First-principles data

crystal	space group	system	method	result
trigonal Ba<sub>3</sub>Nb<sub>2</sub>CrO<sub>9</sub>	P-3m1	-	SevenNet-0 (machine-learned potential)	G<sub>H</sub> 70.72 GPa; VRH Young's modulus 176.2 GPa; elastic stiffness constant C<sub>11</sub> 212.7 GPa; elastic stiffness constant C<sub>12</sub> 68.93 GPa; elastic stiffness constant C<sub>13</sub> 65.58 GPa; elastic stiffness constant C<sub>33</sub> 214.2 GPa
ScTeI	P3m1	sheet, 2 layers	rVV10	calculated VBM–CBM gap 0.73 eV